Calculated properties

## O9PbTi4 in No. 5
SG4 results
cell volume per atom: 13.5 Å3/atom

## C3H6Te in No. 14
HSE06+D3(BJ) results
calculated bandgap energy: 1.61 eV

## Al3Ru4Ta in No. 123
HSE results
remark: without LO-TO splitting
highest Γ-point phonon frequency: 363 cm^-1

## P2PbSi in No. 156, biaxially strained by -3% in the (0001) plane
optB88-vdW results
cell volume per atom: 25.8 Å3/atom

## Ag2In3Y2 in No. 12
r²SCAN results
cell volume per atom: 23.4 Å3/atom

## Al4CdP4Se in No. 160
HSE results
calculated bandgap energy: 2.28 eV

## KAlSnPbO6 in R3
HSE results
calculated direct band gap: 1.812 eV

## Al2B6Zn in No. 191, in the unit cell of MgAl2B6
HSE results
calculated bandgap energy: 0.00 eV